formula	system	method	remark	initial-state ΔBE(O 1s) vs. the O mean in the defect-free film [eV]	initial-state ΔBE(O 1s) vs. the same atom without the defect [eV]
amorphous Ga-Zn-O with Ga:Zn = 1:1	O atom (bonded to 2 Ga and 2 Zn; to 2 Ga and 1 Zn without the defect; 3.38 Å from the defect) at an O vacancy (charge +2; the missing O was bonded to 1 Ga and 2 Zn; nearest metals Zn at 1.9 Å, Ga at 2.4 Å, Zn at 2.4 Å, Ga at 2.7 Å and Zn at 2.8 Å)	r²SCAN	not checked against measurements; a learned potential made the glass; without the cell's charged background, about 0.2 eV higher per unit of positive charge; with the core hole its sign may differ	0.24	0.03
amorphous In-Ga-Zn oxide (In:Ga:Zn = 1:4:1)	O atom (bonded to 2 Ga and 2 Zn; 3.64 Å from the defect) at an O vacancy (charge +2; the missing O was bonded to 1 In and 3 Ga; nearest metals Ga at 2.1 Å, Ga at 2.2 Å, Ga at 2.3 Å, In at 2.5 Å and Ga at 3.1 Å)	r²SCAN	not checked against measurements; a learned potential made the glass; includes a lasting rearrangement of the glass; without the cell's charged background, about 0.2 eV higher per unit of positive charge; with the core hole its sign may differ	-0.32	-0.07
amorphous In-Ga-Zn oxide (In:Ga:Zn = 2:1:3)	O atom (neighbours Ga at 1.85 Å (which has 4 O), Zn at 2.08 Å (4 O), Zn at 2.15 Å (4 O), In at 2.17 Å (6 O); 2.29 Å from the defect) at an O vacancy holding one H (charge +1; as H on metal; the missing O was bonded to 1 Ga and 2 Zn; nearest metals Ga at 1.8 Å, Zn at 1.9 Å, Zn at 2.1 Å, Zn at 2.9 Å and Ga at 3.3 Å)	r²SCAN	not checked against measurements; a learned potential made the glass; without the cell's charged background, about 0.2 eV higher per unit of positive charge; with the core hole its sign may differ	0.23	0.60
amorphous oxide with a metal composition of In:Ga:Zn = 3:1:1	O atom (bonded to 3 In and 1 Zn; 2.99 Å from the defect) at interstitial H (charge -1; as a hydroxyl; nearest metals Zn at 2.4 Å, Zn at 2.7 Å, In at 2.7 Å, In at 2.9 Å and In at 2.9 Å)	r²SCAN	not checked against measurements; a learned potential made the glass; metals trap two of the electrons, and in HSE06 such forms are almost never as stable as charge +1; includes a lasting rearrangement of the glass; without the cell's charged background, about 0.2 eV higher per unit of positive charge; with the core hole its sign may differ	-0.20	0.02